{"formula": "intermetallic V₅Mn₃", "sg": "P4/mmm, #123", "xc": "r²SCAN", "net magnetization [μ_B/atom]": 0.00}
{"formula": "CuRu₂(P₂O₇)₂", "sg": "P-1, #2", "xc": "r²SCAN", "net magnetization [μ_B/atom]": 0.14}
{"formula": "GdPu2H8", "sg": "Immm", "xc": "r²SCAN", "net magnetization [μ_B/atom]": 0.00}
{"formula": "CaCoGeO₄", "sg": "Pnma, #62", "xc": "r2SCAN+U", "net magnetization [μ_B/atom]": 0.43}